| Crystal | Space group | Case | Theory | Remark | Result |
|---|---|---|---|---|---|
| W2C | P-31m | Cd on W's site, rich limits set by the pure elements or spontaneous vacancies, ignoring other compounds | RPBE on r2SCAN geometries | not checked against measurements | solution energy (W-rich, Cd from bulk Cd) 2.68 eV; solution energy (C-rich, Cd from bulk Cd) 2.63 eV |
| TiSi | Pnma | interstitial Br, most stable site, Br takes a site of Si and pushes that atom out, Br next to 5 Ti and 2 Si, host Si displaced off the lattice sites, Br taken from HBr with release of H2 | r²SCAN | not checked against measurements; the lowest interstitial has a host atom off its site, which may take a high barrier to reach; in the undisturbed crystal it would dissolve less, bind to vacancies more strongly and perhaps move faster; the small cell strains the interstitial, raising its energy | solution energy (without zero-point energy) 7.08 eV; solution energy (with zero-point energy) 7.09 eV |
| C1 Zr1 | #225 | tin incorporated on the zirconium sublattice (Sn(Zr)), rich limits set by the pure elements or spontaneous vacancies, ignoring other compounds | PBEsol on r2SCAN geometries | not checked against measurements | solution energy (Zr-rich, Sn from bulk Sn) 4.90 eV; solution energy (C-rich, Sn from bulk Sn) 3.94 eV |
| N3 Ta4 | #139 | nickel in an interstitial position (Ni(i)), vacancy-ordered rock-salt structure | optB86b-vdW on r2SCAN geometries | not checked against measurements | solution energy (against bulk Ni) 2.17 eV |